DFT results

compound  case  method  remark  mean initial-state C 1s core-electron binding energy shift (ΔCEBE) induced by the defect on 2 atoms lying 3.2 Å from its centre [eV]
SiO2 on (11-20)-oriented SiC (4H polytype)  C vacancy (charge 0; 6.9 Å into the 4H-SiC from the interface; nearest its centre are Si at 1.8 Å, Si at 1.8 Å and Si at 1.8 Å) in a stack  PBEsol on HSE06 geometries  atoms' shifts narrowly missed their lab check; one small model of the interface  -0.06